Compound	Space group	Case	Method	Remark	Result
Ag₄SSe	P4mm, no. 99	Hg_Ag center, site fraction 1/16	r2SCAN meta-GGA	-	total magnetic moment per cell 1 μB; maximum local spin moment 0.187 μB
Pt₂CuAl	Pmmm, no. 47	-	r2SCAN meta-GGA	-	average volume per atom 13.8 Å3/atom
Sc2SnO2	I4/mmm	-	HSE06 hybrid DFT	-	theoretical energy band gap 0.00 eV
Hf2S2SeTe	Pm	sheet, 1 layer	r2SCAN meta-GGA	doubtful: it includes the strain energy of another functional's geometry	formation energy -1.52 eV atom⁻¹
In₃Ga₂Al₃As₈	P222, no. 16	Cd_In center (site 2 of 3), site fraction 1/6	DFT (PBEsol)	-	substitutional energy 0.74 eV
Co8Ga	I4/mmm	-	HSE06 hybrid DFT	-	density of states within about 0.4 eV of the Fermi energy 0.419 states/eV per atom; spin polarization near the Fermi level -48.10 %; maximum local spin moment 1.916 μB
Zr₂Mo₃Si₄(010)	P2₁/c, no. 14	6.7 Å thick film	r2SCAN meta-GGA	-	⟨d_NN⟩ 2.523 angstrom; distance between the top and bottom atomic planes of the slab 5.335 angstrom; shortest interatomic distance 2.372 angstrom
CrGeO₄(110)	I4₁md, no. 109	8.8 Å thick film	PET-OMat-S (machine-learned potential)	-	E_surf 0.96 J m⁻²
Sr3Cu2Ga7	C2/m	(100) surface, 9.1 Å film	r2SCAN meta-GGA	-	E_surf 0.76 J m⁻²
Mg₂GeSiN₄	Pmn2₁, no. 31	In_Si center, site fraction 1/4	HSE06 hybrid DFT	-	substitutional energy 5.75 eV
ZrAgIn₂	P4/mmm, no. 123	Hf_Zr center, site fraction 1/8	r2SCAN meta-GGA	-	density of states within about 0.4 eV of the Fermi energy 0.368 states/eV per atom
YScSn	P4/nmm, no. 129	Sc_Sn (q = 0) center, supercell size: 24 atoms, reference: pure elements	r2SCAN meta-GGA	-	defect formation enthalpy ΔH_f 3.58 eV